DFT results

At the r²SCAN level, MgBe2Se2S (space group Cc) shows a mean Se–neighbor distance (2 nearest neighbors) of 2.262 Å and a mean S–neighbor distance (2 nearest neighbors) of 2.106 Å.
At the r2SCAN+D3(BJ) level, Sb2O2Se (space group P21/m, No. 11) shows a mean Se–neighbor distance (2 nearest neighbors) of 2.561 Å.
At the HSE06+D3 level, SiSe2 (space group P21/c, No. 14) shows a mean Se–neighbor distance (2 nearest neighbors) of 2.277 Å.
At the r²SCAN level, PbB2Se2S2 (space group C2, No. 5) shows a mean Se–neighbor distance (2 nearest neighbors) of 2.078 Å and a mean S–neighbor distance (2 nearest neighbors) of 1.924 Å.
At the r2SCAN+D3(BJ) level, NbSe3S8 (space group C2) shows a mean Se–neighbor distance (2 nearest neighbors) of 2.316 Å and a mean Nb–neighbor distance (2 nearest neighbors) of 2.403 Å.
At the r²SCAN level, Cs2Au2TeSe5 (space group C2, No. 5) shows a mean Se–neighbor distance (2 nearest neighbors) of 2.444 Å and a mean Te–neighbor distance (2 nearest neighbors) of 2.584 Å.
At the r²SCAN level, RbAuSeS (space group Pmc21, No. 26) shows a mean Se–neighbor distance (2 nearest neighbors) of 2.475 Å.
At the r²SCAN level, Cs2Au2Te5Se (space group C2) shows a mean Se–neighbor distance (2 nearest neighbors) of 2.619 Å and a mean Te–neighbor distance (2 nearest neighbors) of 2.694 Å.